Calculated properties

orthorhombic Al3Hf2Ir2NiTi (Amm2, No. 38) by r2SCAN => elastic constant (C44) 83.7 GPa, elastic constant (C55) 115 GPa, elastic constant (C66) 118 GPa
MgPtGa (P63/mmc) by r2SCAN => interband ε2 (0.5 eV) 65, interband ε2 (0.75 eV) 55, interband ε2 (1 eV) 30, interband ε2 (1.25 eV) 20, interband ε2 (1.5 eV) 19, interband ε2 (2 eV) 9.2